{"formula": "Mg2RuO4(100) slab", "sg": "P4_122", "case": "outermost layer a half layer of O, subsurface 2 Mg, from the bulk band edges", "xc": "DFT-r2SCAN", "IP [eV]": 3.7}
{"formula": "CaCu3O4", "sg": "Pm-3n", "case": "(110) surface, ending in half a plane of CuO2 over Cu", "xc": "DFT-r2SCAN", "change in distance of the outermost O atoms from the slab midplane on relaxation [Å]": -0.12, "change in distance of the outermost Cu atoms from the slab midplane on relaxation [Å]": -0.26}
{"formula": "Ga2TiF8", "sg": "C2/m", "xc": "DFT-r2SCAN", "shortest Ga–F distance [Å]": 1.86, "shortest Ti–F distance [Å]": 1.88}
{"formula": "Ba2TaO4(001) slab", "sg": "I4/mmm", "case": "outermost layer BaO, subsurface TaO2", "xc": "DFT-r2SCAN", "γ_surf [J/m2]": 0.4}
{"formula": "La3YO6", "sg": "R-3", "case": "small electron polaron", "xc": "DFT-r2SCAN", "remark": "no self-trapped carrier was found", "EST [eV]": 0.00}
{"formula": "Na6MnTe4(11-20) slab", "sg": "P6_3mc", "case": "outermost layer Na (out of NaTe), subsurface Te (out of NaTe) and Na", "xc": "r2SCAN+rVV10", "γ_surf [J/m2]": 0.4}
{"formula": "LaAs2(12-1) slab", "sg": "P2_1/c", "case": "outermost layer La, subsurface LaAs3", "xc": "r2SCAN+rVV10", "WF [eV]": 3.8}
{"formula": "La5Si2P2(110) slab", "sg": "Cmce", "case": "outermost layer a half layer of La, subsurface La and Si", "xc": "r2SCAN+rVV10", "γ_surf [J/m2]": 1.2}
{"formula": "SrSc2S4", "sg": "Pnma", "case": "neutral S vacancy, site 4c at 0.38 0.25 0.53, S-rich", "xc": "DFT-r2SCAN", "defect formation enthalpy ΔHf [eV]": 4.3}
{"formula": "ZrNb5C5(101) slab", "sg": "C2/m", "case": "outermost layer ZrNb5C5, subsurface ZrNb5C5", "xc": "DFT-r2SCAN", "WF [eV]": 3.7}
{"formula": "Al2Si2O7", "sg": "C2/c", "case": "Al antisite on the Si site, in the growth that favours it most", "xc": "r2SCAN with HSE06 band edges", "defect formation energy at the valence band maximum (q = +1) [eV]": 2.36, "defect formation energy at the valence band maximum (q = 0) [eV]": 2.22, "defect formation energy at the valence band maximum (q = -1) [eV]": 3.88}
{"formula": "2H delafossite CuInO2(10-12) slab", "case": "outermost layer O, subsurface CuO", "xc": "DFT-r2SCAN", "E_CBM − ESS (lowest unoccupied surface state) [eV]": 0.21, "half the trace of the surface stress tensor (tensile positive) [N/m]": 1.7}
{"formula": "CuHg2InS4", "sg": "Pmn2_1", "case": "Cu vacancy, in the growth that favours it most", "xc": "r2SCAN with HSE06 band edges", "defect formation energy at the valence band maximum (q = +1) [eV]": 1.74, "defect formation energy at the valence band maximum (q = 0) [eV]": 1.06, "defect formation energy at the valence band maximum (q = -1) [eV]": 1.09}
{"formula": "HfVSi(100) slab", "sg": "P4/nmm", "case": "outermost layer HfVSi, subsurface HfVSi", "xc": "DFT-r2SCAN", "γ_surf [J/m2]": 2.8}
{"formula": "AgGaSeS(11-1) slab", "sg": "Cc", "case": "outermost layer Se, subsurface Ga, from the bulk band edges", "xc": "DFT-HSE06", "E_vac − E_CBM [eV]": 4.4}
{"formula": "BaSi4O9", "sg": "P-6c2", "case": "substitutional Cl impurity at the O site, site 12l at 0.11 0.44 0.11", "xc": "r2SCAN with HSE06 band edges", "ZPL for capture of a valence-band hole (initial charge state -1) [eV]": 4.01, "dFC (hole capture, initial charge state -1) [eV]": 1.92, "mean phonon energy ħω for hole capture at q = -1 [meV]": 61, "HR factor S, lower limit (h⁺ capture, charge state -1)": 31.3, "classical NMP hole-capture barrier (initial charge state -1) [eV]": 0.57, "vertical emission energy for radiative hole capture by the -1 state [eV]": 2.10}